{"compound": "cubic Zr6PtCu", "space_group": "Pm-3", "method": "r²SCAN", "E_f [eV atom⁻¹]": -0.29}